According to r²SCAN+rVV10 with HSE06 band edges, a film of cubic YH2(111) on monoclinic Ta2O5(100) (remark: this method failed a lab check: a barrier's change between two metals on one substrate) has a Schottky barrier Φ_n of 0.36 eV and a Schottky barrier Φ_p of 4.32 eV.